Computed values

orthorhombic NiCaO3 (Cmcm, No. 63)
functional: HSE06 hybrid DFT
calculated bandgap energy: 1.8 eV

orthorhombic SrRaGe (Pnma, No. 62), temperature: 300
functional: r2SCAN meta-GGA
lattice thermal conductivity along [001] at 300 K obtained by solving the BTE with r2SCAN force constants: 0.93 W m-1 K-1

orthorhombic ZnTeO4 (Cmmm, No. 65)
functional: r2SCAN meta-GGA
magnetic moment per atom: 0.0 μ_B/atom

GaN (P42/mnm)
functional: Boltzmann equation in the hybrid HSE06
κC/(κP + κC) at 300 K (phonon BTE, HSE06): 0.11 %
lattice thermal conductivity anisotropy ratio κ_max/κ_min at 300 K (BTE, HSE06): 1.42
lowest principal lattice thermal conductivity (LTC) at 300 K from an HSE06 phonon BTE calculation: 141.99 W m-1 K-1
mean relative phonon linewidth at 300 K (BTE, HSE06): 0.54 %
average κL at 300 K (HSE06, BTE): 162.02 W m-1 K-1
κl,avg (HSE06, T = 300 K, grain size 20 nm): 14.2 W m-1 K-1
experimental value: GaN (P63mc): thermal conductivity = 220 W/(m K)

orthorhombic PtMn2O6 (P21212, No. 18)
functional: r2SCAN+U
maximum atomic magnetic moment μ_max: 2.56 Bohr magnetons
μ_0M_s: 0.00 T
min(E_non-FM) − EFM: -11 meV per magnetic atom

CaO2 (I41/acd)
functional: r2SCAN+rVV10
shear modulus G: 38 GPa
Young's modulus E: 101 GPa

Tl2V3O7 (C2/m)
functional: r2SCAN+U
V/N: 19 Å³ per atom

tetragonal zirconium diboride (I41/amd, No. 141)
functional: r2SCAN meta-GGA
density: 6.08 g/cm³
ΔE vs. competing phases: 61 meV/atom
E_coh: 7.03 eV atom⁻¹
density of states at the Fermi level: 0.03 per eV per atom
experimental value: ZrB2 (P6/mmm): density = 6.085 g/cm³, cohesive energy = 484.15 kcal/mol (derived from formation enthalpy at 298 K)